DFT results

Ce3ZnN (P4/mmm)
functional: SCAN+rVV10
energy of formation: -0.75 eV per atom

CuZnSi2O6 (P3m1)
functional: r2SCAN meta-GGA
energy of formation: -1.69 eV per atom

RbPbCl3 (R-3)
functional: DFT (PBEsol)
energy of formation: -1.51 eV per atom

MgHg2Be2Te5 (I-4m2)
functional: DFT (PBEsol)
energy of formation: -0.30 eV per atom

Sr3Zn6Sn3PbGe2 (Fmm2)
functional: vdW-DF3-opt1
remark: doubtful: it includes the strain energy of another functional's geometry
energy of formation: -0.33 eV per atom

C48H20I4 (P-1)
functional: HSE06+D3(BJ)
remark: doubtful: it includes the strain energy of another functional's geometry
energy of formation: 0.05 eV per atom

Ca2ScVO6 (P4/mmm)
functional: r2SCAN meta-GGA
energy of formation: -3.09 eV per atom

TiRu6Ge6 (P6/mmm)
functional: r2SCAN meta-GGA
energy of formation: -0.14 eV per atom

Mo8Co (I4/mmm)
functional: SevenNet-0 (machine-learned potential)
energy of formation: -0.01 eV per atom

Ti3TaC3 (Cmcm)
functional: DFT-LDA
remark: doubtful: it includes the strain energy of another functional's geometry
energy of formation: -0.79 eV per atom

Mg2BeCd2HgS6 (Pm)
functional: DFT-LDA
remark: doubtful: it includes the strain energy of another functional's geometry
energy of formation: -0.93 eV per atom

Rb2SnSeTe (P21/m)
functional: DFT (PBEsol)
energy of formation: -0.82 eV per atom

C5H12Se4 (I-4)
functional: rVV10
energy of formation: -0.02 eV per atom

LaMo2SiGeC (P4mm)
functional: DFT (PBEsol)
energy of formation: -0.52 eV per atom

B2 HfIr (Pm-3m)
functional: HSE06 hybrid DFT
remark: doubtful: it includes the strain energy of another functional's geometry
energy of formation: -1.03 eV per atom
experiment: HfIr (phase not stated): formation enthalpy = -196.1 kJ/mol (crystal structure not reported)

Nb2CoCu (I4/mmm)
functional: DFT (PBEsol)
energy of formation: 0.01 eV per atom

Cu3Co4Ni5 (Pmm2)
functional: TPSS
remark: doubtful: it includes the strain energy of another functional's geometry
energy of formation: 0.09 eV per atom

Zn4Hg3Se3Te4 (R3m)
functional: AM05
remark: doubtful: it includes the strain energy of another functional's geometry
energy of formation: -0.29 eV per atom

SrIn2 (P6/mmm)
functional: PET-OMAD-S (machine-learned potential)
energy of formation: -0.44 eV per atom

InAl3P2Sb2 (Cmm2)
functional: DFT (PBEsol)
energy of formation: -0.22 eV per atom

KNaPH (P3m1)
functional: BEEF-vdW
energy of formation: -0.33 eV per atom

CrRhPd6 (P4/mmm)
functional: r2SCAN meta-GGA
remark: doubtful
energy of formation: -0.04 eV per atom

ZrNiSi3 (Cmmm)
functional: DFT-LDA
remark: doubtful: it includes the strain energy of another functional's geometry
energy of formation: -0.67 eV per atom

Au2Cu3NiIn2 (Amm2)
functional: DFT-LDA
remark: doubtful: it includes the strain energy of another functional's geometry
energy of formation: 0.00 eV per atom